First-principles data

harmonic transition-state theory on RPBE//rev-vdW-DF2 gives the SiH₂F₂(a) → SiHF₂(a) + H(a) step on the C49-TiSi₂(021) slab terminated by Si (bulk cell with a < c < b) (remark: the reactant is unbound in this method, so this means little) a log10 of the forward rate coefficient in s⁻¹ at 200 °C of 11.3, a log10 of the forward rate coefficient in s⁻¹ at 300 °C of 11.5 and a log10 of the forward rate coefficient in s⁻¹ at 400 °C of 11.6.

transition-state theory on HSE06-D3(BJ)//r2SCAN+rVV10 predicts that the reaction Mg (adatom) + Ga (top layer) → Mg (top layer) + Ga (adatom) (an adatom's exchange into the top layer) on bare GaN(112̄0) surface (surface supercell of 1.14 nm²) (remark: not checked against measurements) has a log₁₀ of the first-order rate constant for barrier crossing at 700 °C, in s⁻¹ of 9.2, a log₁₀ of the first-order rate constant for barrier crossing at 900 °C, in s⁻¹ of 9.8 and a log₁₀ of the first-order rate constant for barrier crossing at 1100 °C, in s⁻¹ of 10.2.

LC-ωPBE-D3(BJ)/SMD//B3LYP-D4 predicts that H₃PO₄-promoted Si–N hydrolysis of the silicon nitride model cluster SiF₃-N(SiH₃)₂ in water (associative attack at 1 molar etchant, with 3 more water molecules included explicitly) (remark: this method missed its lab check; the change with temperature is unreliable; a lower path may exist; ωB97M-V's Si-N barriers are far below those from measured etch rates) has a log₁₀(k_TST/s⁻¹) per bond (80 °C, [etchant] = 1 M) of 5.7 and a log₁₀(k_TST/s⁻¹) per bond (160 °C, [etchant] = 1 M) of 5.0.

scalar-relativistic ωB97M-V gives the Ge + Sb system (two neutral atoms in free space) (ΔE = E_pair − ΣE_atom, lowest electronic state identified) (remark: not checked against measurements) a pair potential V(r) at r = 2.2 Å of -2.017 eV.

HSE06 gives Mg_C in carbon (space group Fd3̄m, cubic) (minimum-energy configuration at every charge state) a (-/2-) level relative to the valence band maximum of 2.96 eV, a pressure derivative of the (-1/-2) level position above the valence-band maximum of 2 meV/GPa and a d(EC − ET)/dp, -1/-2 level of 3 meV/GPa.

HSE06 predicts that the nitrogen-on-oxygen substitutional defect in amorphous indium-gallium-zinc oxide (In:Ga:Zn molar ratio of 4:2:3) (site: O, original coordination: 3 In (2.07, 2.10, 2.17 Å), Fermi level: CBM, reference states: ½N₂ and ½O₂) (remark: a learned potential made the glass; not checked against measurements, and a related check on crystals missed; one site in one model) has an E^f (q = +1) of 5.29 eV and an E^f (q = -1) of 4.36 eV.

rev-vdW-DF2 with spin-orbit coupling gives a 5-layer stack of BN in Ab Bc Ab Ca Ab stacking (sites lettered from the bottom, anions in capitals) (remark: not checked against measurements) an electrostatic potential offset of layer 2 relative to layer 1 (averaged over each layer's atoms, layers labelled from the bottom) of 157.1 mV, an electrostatic potential offset of layer 3 relative to layer 2 (averaged over each layer's atoms, layers labelled from the bottom) of -134.1 mV, an electrostatic potential offset of layer 4 relative to layer 3 (averaged over each layer's atoms, layers labelled from the bottom) of -137.8 mV and an electrostatic potential offset of layer 5 relative to layer 4 (averaged over each layer's atoms, layers labelled from the bottom) of 102.9 mV.

r2SCAN ΔSCF on HSE06 geometries predicts that the mean line of the regular O atoms inside the amorphous SiO2 in a stack of nitrogen-containing SiO₂ on the (110) surface of silicon (remark: one small model of the interface) has an O 1s core-electron binding energy (CEBE) from the Si VBM, anchored to one measured line of 532.32 eV.